First-principles data

r2SCAN ΔSCF on r2SCAN+rVV10 geometries predicts that a surface Co atom (bonded to 9 Co, and to C and O of the adsorbate; level with the adsorbate-free surface's top heavy atom) beside intact adsorbed CF3COOH on bare Co(0001) surface (areal coverage of 1.19 per square nanometer) (remark: its lab check passed, but had no case like this; about the mean of a spin-split line) has a binding energy offset of the cobalt 2p3/2 photoemission peak from the substrate's own peak of 0.03 eV, an initial-state contribution to the Co 2p3/2 core-level shift relative to the substrate peak of -0.07 eV and a final-state relaxation term in BE(Co 2p3/2) − BE(substrate Co 2p3/2) of 0.10 eV. PBEsol ΔSCF on r2SCAN+rVV10 geometries predicts that a surface Co atom (bonded to 7 Si, and to I of the adsorbate; 0.5 Å below the adsorbate-free surface's top heavy atom; one of 2 alike) beside intact adsorbed HfI4 on adsorbate-free (111) surface of CoSi2 with Si/Co/Si as its top three atomic layers (areal coverage of 0.91 per square nanometer) (remark: its lab check passed, but had no case like this; at best metastable, as a reacted form is lower) has a binding energy offset of the cobalt 2p3/2 photoemission peak from the substrate's own peak of -0.23 eV. PBEsol ΔSCF on r2SCAN+rVV10 geometries predicts that a Co atom (bonded to 3 C and Co, and to Rh of the surface) of intact adsorbed dicobalt hexacarbonyl tert-butylacetylene on bare Rh(111) (coverage 1.01 per nm²) (remark: not checked against measurements; partly dissociated, with a bond stretched by over 18%; at best metastable, as a reacted form is lower; less sure for a transition metal in a compound) has a core-level Co 2p3/2 binding-energy shift (relative to Co bonded to 5 C and Co in gaseous CCTBA, after adding the adsorbate-free surface's work function) of -2.80 eV.